First-principles data

HSE06 gives FeCo3(11-20) (R-3m, No. 166) (6.2-Å-thick slab) (remark: doubtful: it includes the strain energy of another functional's geometry) a surface energy per unit area of 2.2 J/m^2.

HSE06 gives the (10-10) surface of Fe2Co3Ge (P-3m1) (13.8 Å film) (remark: doubtful: it includes the strain energy of another functional's geometry) a surface energy per unit area of 2.7 J/m^2.

HSE06 predicts that K2MgGeS4(100) (I-42m, No. 121) (11.4-Å-thick slab) has a surface energy per unit area of 0.2 J/m^2.

r2SCAN predicts that the (110) surface of CoAgCu (C2/m) (10.1 Å film) has a surface energy per unit area of 1.4 J/m^2.

r2SCAN gives lanthanum diselenide(100) (Immm, No. 71) (4.3-Å-thick slab) a surface energy per unit area of 0.5 J/m^2.

HSEsol gives Ca2Zn3(100) (Immm, No. 71) (8.8-Å-thick slab) (remark: doubtful: it includes the strain energy of another functional's geometry) a surface energy per unit area of 0.9 J/m^2.

optB88-vdW gives the (100) surface of TiNb4 (C2/m) (13.4 Å film) a surface energy per unit area of 2.4 J/m^2.

PBEsol gives Ta2Al(001) (I4_1/amd, No. 141) (12.9-Å-thick slab) a surface energy per unit area of 2.3 J/m^2.

SOGGA predicts that K2Mg2Si2O7(10-10) (P-31m, No. 162) (8.8-Å-thick slab) (remark: doubtful: it includes the strain energy of another functional's geometry) has a surface energy per unit area of 0.8 J/m^2.

MACE-MPA-0 (machine-learned potential) predicts that Sr3Al2Sn4(010) (C2/m, No. 12) (6.8-Å-thick slab) has a surface energy per unit area of 0.6 J/m^2.

HSE06 gives Ta5Rh4Pt(101) (P4/mmm, No. 123) (5.6-Å-thick slab) (remark: doubtful: it includes the strain energy of another functional's geometry) a surface energy per unit area of 2.8 J/m^2.

PBEsol+D3(BJ) gives the (11-20) surface of NaLiBe2P2 (P-3m1) (9.1 Å film) (remark: doubtful: it includes the strain energy of another functional's geometry) a surface energy per unit area of 1.2 J/m^2.

HSE12+SOC gives TiWCr2N2(110) (P4mm, No. 99) (8.3-Å-thick slab) (remark: doubtful: it includes the strain energy of another functional's geometry) a surface energy per unit area of 2.1 J/m^2.

LDA predicts that In2AlF6(010) (C2/m, No. 12) (14.5-Å-thick slab) (remark: doubtful: it includes the strain energy of another functional's geometry) has a surface energy per unit area of 0.4 J/m^2.

PBEsol predicts that CaScCuSe3(001) (P2_1/m, No. 11) (16.9-Å-thick slab) has a surface energy per unit area of 0.4 J/m^2.

PET-OMat-S (machine-learned potential) gives Fe2Pd5(001) (C2/c, No. 15) (3.5-Å-thick slab) a surface energy per unit area of 1.7 J/m^2.